Na2CdSiS4 (No. 82) by HSE06 → calculated least direct gap 4.07 eV, calculated band gap with spin-orbit coupling 3.80 eV
SrIn2S4 (No. 66) by r²SCAN+rVV10 → bulk modulus 39 GPa
CaTa2O6 (Pnma) by r²SCAN → quadrupole coupling size (Ta) 764 MHz, highest NQR line (Ta) 149 MHz
rutile-type FeF2 by r²SCAN+U → mean spins with what they induce (Fe) 4 μB